First-principles data

Crystal & Symmetry & Method & Other spins edge below the valence band top [eV] & Other spins edge above the conduction band bottom [eV] \\
\hline
AgZnNiF6 & C2/c & r²SCAN+U & 0.18 & 3.44 \\
Cs4VS4 & P4_2/nmc & r²SCAN+rVV10 & 1.56 & 0.75 \\
Rb2LiGdF6 & Fm-3m & r²SCAN & 0.72 & 0.91 \\
weberite-type Gd3NbO7 & Cmcm & r²SCAN & 0.35 & 0.10 \\
FeH2C8O8F12 & P-1 & r²SCAN+U+rVV10 & 1.39 & 0.01 \\
V2O3F3 & P1 & r²SCAN+U & 1.53 & 0.13 \\
RbAgMnBr6 & P312 & r²SCAN+U+rVV10 & 0.17 & 3.94 \\
NaMgPdCl6 & C2/c & r²SCAN & 1.00 & 0.36 \\
Cs3La2CeS6 & C2/m & r²SCAN+rVV10 & 2.02 & 0.04 \\
CeCr3(BO3)4 & R32 & r²SCAN+U & 2.26 & 0.84 \\
CsCeIn2Br6 & R3 & r²SCAN+U & 0.00 & 0.85 \\
Sr2MnAsO6 & I4/m & r²SCAN+U & 0.57 & 1.40 \\
Gd3NSe3 & Pnma & r²SCAN & 0.09 & 0.01 \\
UWO5 & P222_1 & r²SCAN+U & 0.26 & 0.03 \\
FrRb(O2)2 & C2/m & r²SCAN & 0.56 & 3.10 \\
Na3Cr2SbTe6 & C2/m & r²SCAN+rVV10 & 0.31 & 1.21 \\